Calculated properties

SrAuCuGe$_2$ [No. 119], substitutional tin on the germanium site, 1 in 10 by r²SCAN+SOC => density of states within about 0.4 eV of the Fermi level 0.317 states/eV per atom
purple plague (AuAl$_2$) [No. 225] by SCAN => density of states within about 0.4 eV of the Fermi level 0.286 states/eV per atom
HfTaSi$_2$C$_4$ [No. 156], substitutional nitrogen on the carbon site (next to 3 Hf and 1 Ta), 6.25% N by hybrid DFT (HSE06) => density of states within about 0.4 eV of the Fermi level 0.187 states/eV per atom
Sr$_3$Ag$_9$Zn$_2$ [No. 71], substitutional calcium on the strontium site (16-fold site), 11.1% Ca by DFT-PBEsol => density of states within about 0.4 eV of the Fermi level 0.381 states/eV per atom
Ir$_2$CoNiAl$_4$ [No. 123], neutral oxygen interstitial, 32-atom cell by HISS => density of states within about 0.4 eV of the Fermi level 0.188 states/eV per atom, spin polarisation near the Fermi level 13.19 %, net spin moment of the cell 5.087 μB, largest spin moment on one atom 1.504 μB
TaW$_2$Mo$_3$ [No. 123], neutral tungsten antisite on the tantalum site, 24-atom cell by hybrid DFT (HSE06) => density of states within about 0.4 eV of the Fermi level 0.389 states/eV per atom
Rh$_4$ZnGe$_2$ [No. 123], neutral nitrogen interstitial, 28-atom cell by DFT-PBEsol => density of states within about 0.4 eV of the Fermi level 0.311 states/eV per atom
Sr$_2$Pd$_3$InGe$_4$ [No. 21], substitutional antimony on the germanium site (site 2 of 3), 1 in 12 by optB88-vdW => density of states within about 0.4 eV of the Fermi level 0.429 states/eV per atom
Ti$_3$Cu$_4$ [No. 139], substitutional magnesium on the titanium site (10-fold site), 1 in 15 by DFT-PBEsol => density of states within about 0.4 eV of the Fermi level 0.558 states/eV per atom, net spin moment of the cell 0.000 μB, largest spin moment on one atom 0.000 μB
YIrAl$_4$Si$_2$ [No. 123], substitutional germanium on the aluminum site, 1 in 16 by DFT (r2SCAN) => density of states within about 0.4 eV of the Fermi level 0.269 states/eV per atom
Mg8LaZn4 [I4/mmm], Al substituting for Zn (site 1 of 2), 1 in 16 by OFR2 (remark: doubtful) => density of states within about 0.4 eV of the Fermi level 0.329 states/eV per atom
hexagonal Sb2Te [P-3m1], Se substituting for Te (3-fold site), 16.7% Se by rVV10 (remark: doubtful) => density of states within about 0.4 eV of the Fermi level 0.175 states/eV per atom